DFT results

At the r²SCAN+D3(BJ)-ATM level, LiNaO2 (space group P-6m2) shows a static permittivity of 20.
According to PET-MAD-S 1.6 (machine-learned potential), MgIn2Te4 (space group P-42m) (remark: without LO-TO splitting) has a top optical phonon of 265 cm-1.
According to HSE06, IrNbTaV (space group F-43m) has a density of states within about 0.2 eV of the Fermi level of 0.182 states/eV per atom.
According to r2SCAN, AlCuPt (space group Ama2) has a density of 11.66 g/cm³, a mean distance to the nearest neighbour of 2.608 Å, a lattice constant a of 4.419 Å, a lattice constant b of 4.595 Å, a lattice constant c of 8.012 Å and a mean distance from the Pt site to its 12 nearest neighbours of 2.686 Å.